DFT results

Q: What does DFT (r2SCAN) give for CdHgZn2S4 in I-4 (on the lattice of CdHgZn2Se4)?
A: The calculated smallest direct gap is 1.054 eV.

Q: What does hybrid DFT (HSE06) give for BaSrMg2 in P4/mmm (remark: without LO-TO splitting)?
A: The highest zone-center phonon is 157 cm-1.